At the ωB97X-D3(BJ) level, the formation of WO2Cl and HCl from WO2Cl2 and a free H atom via gas-phase abstraction shows a ΔS of reaction at 1 bar and 298 K of 56.8 J/(mol K) and a reaction zero-point energy change ΔE_ZPE of 11.9 kJ mol⁻¹.